DFT results

With HSE06 on r2SCAN geometries, we obtain for Zn2SnO4 (P4122):Ge_Zn 12.5%, 3.1×10²¹ cm⁻³ (periodically repeated neutral dopants, site with 4 O neighbors and point symmetry 2, r2SCAN lattice constants of the pristine host, no SOC) (remark: not checked against measurements; another form is close in energy, and other methods may prefer it) a calculated gap between the doped cell's filled and empty bands (at the sampled k-points) of 1.481 eV.

Calculations on 2H-MoSe2 (P63/mmc) with F on 2.08% of the Se sites (6.7×10²⁰ cm⁻³) (bulk layered crystal, periodic array of neutral dopants, at the undoped r2SCAN+rVV10 lattice, site symmetry m, no spin-orbit coupling) with TASK on r2SCAN+rVV10 geometries (remark: not checked against measurements; another form is close in energy, and other methods may prefer it; other states lie between the host-like edges) yield a calculated gap between the doped cell's filled and empty bands (at the sampled k-points) of 0.668 eV.

Calculations on 4H-SiC (P63mc) with V on 2.78% of the Si sites (1.3×10²¹ cm⁻³) (periodic array of neutral dopants, site beside 4 C (quasi-cubic), at the undoped r2SCAN lattice, site symmetry m, no spin-orbit coupling) with r2SCAN meta-GGA (remark: not checked against measurements; another form is close in energy, and other methods may prefer it; other states lie between the host-like edges) yield a calculated gap between the doped cell's filled and empty bands (at the sampled k-points) of 0.446 eV.

With HSE06 on r2SCAN geometries, we obtain for 3C-SiC (F-43m) containing 1.5×10²¹ cm⁻³ of substitutional Mn_Si (3.12% of the Si sublattice) (periodically doped with neutral impurities, r2SCAN cell parameters from before doping, excluding SOC) (remark: not checked against measurements; a negative gap means that bands overlap) a calculated gap between the doped cell's filled and empty bands (at the sampled k-points) of -0.132 eV.

With r2SCAN on r2SCAN+rVV10 geometries, we obtain for zirconium-doped 2H-WS2 (P63/mmc) at a doping level of 7.7×10²⁰ atoms/cm³ (4.17% W-site substitution) (bulk layered compound, periodic impurities in the neutral charge state, lattice vectors from r2SCAN+rVV10 before doping, SOC off) (remark: not checked against measurements; its carriers just fill a band of the ordered array, and might be free in a random alloy) a calculated gap between the doped cell's filled and empty bands (at the sampled k-points) of 0.074 eV.

With HSE06 on r2SCAN geometries, we obtain for In2O3 (Ia-3) with Bi on 3.12% of the In sites (9.5×10²⁰ cm⁻³) (periodic array of neutral dopants, site beside 6 O, at the undoped r2SCAN lattice, site symmetry -3, no spin-orbit coupling) (remark: not checked against measurements; another form is close in energy, and other methods may prefer it) a calculated gap between the doped cell's filled and empty bands (at the sampled k-points) of 1.775 eV.